Within DFT-r2SCAN, La5Pt4Au (Immm) is found to have a reflectance at 450 nm of 21 %, a reflectance at 550 nm of 87 %, a reflectance at 633 nm of 78 % and a reflectance at 650 nm of 75 %.
Ba2Ag3AuSb4 (P-4m2, #115) was studied in r2SCAN+rVV10, where its reflectance at 450 nm equals 51 %, its reflectance at 550 nm equals 44 %, its reflectance at 633 nm equals 37 % and its reflectance at 650 nm equals 36 %.
TaW5Mo6 (Immm, #71) was studied in DFT-r2SCAN, where its reflectance at 450 nm equals 55 %, its reflectance at 550 nm equals 53 %, its reflectance at 633 nm equals 57 % and its reflectance at 650 nm equals 59 %.
YIrZn (P-62m) was studied in DFT-r2SCAN, where its reflectance at 450 nm equals 57 %, its reflectance at 550 nm equals 56 %, its reflectance at 633 nm equals 58 % and its reflectance at 650 nm equals 59 %.
Y6CuZn5 (Immm, #71) was studied in DFT-r2SCAN, where its reflectance at 450 nm equals 47 %, its reflectance at 550 nm equals 47 %, its reflectance at 633 nm equals 48 % and its reflectance at 650 nm equals 48 %.
Within DFT-r2SCAN, Ti4SnBiN2 (P-6m2, #187) is found to have a reflectance at 450 nm of 51 %, a reflectance at 550 nm of 51 %, a reflectance at 633 nm of 56 % and a reflectance at 650 nm of 56 %.
Within DFT-r2SCAN, Nb5Ir4Ga (P4/mmm, #123) is found to have a reflectance at 450 nm of 58 %, a reflectance at 550 nm of 57 %, a reflectance at 633 nm of 55 % and a reflectance at 650 nm of 54 %.
MgCuAgAl (F-43m) was studied in DFT-r2SCAN, where its reflectance at 450 nm equals 75 %, its reflectance at 550 nm equals 65 %, its reflectance at 633 nm equals 59 % and its reflectance at 650 nm equals 57 %.
Within DFT-r2SCAN, Ni5Zn2Sn (I4/mmm, #139) is found to have a reflectance at 450 nm of 43 %, a reflectance at 550 nm of 54 %, a reflectance at 633 nm of 63 % and a reflectance at 650 nm of 64 %.
Y2Ru (I4/mcm, #140) was studied in DFT-r2SCAN, where its reflectance at 450 nm equals 54 %, its reflectance at 550 nm equals 54 %, its reflectance at 633 nm equals 48 % and its reflectance at 650 nm equals 48 %.
CaLaPdSn2 (C2/m, #12) was studied in DFT-r2SCAN, where its reflectance at 450 nm equals 47 %, its reflectance at 550 nm equals 48 %, its reflectance at 633 nm equals 47 % and its reflectance at 650 nm equals 47 %.
AcIrZn (P63/mmc, #194) was studied in DFT-r2SCAN, where its reflectance at 450 nm equals 53 %, its reflectance at 550 nm equals 59 %, its reflectance at 633 nm equals 57 % and its reflectance at 650 nm equals 57 %.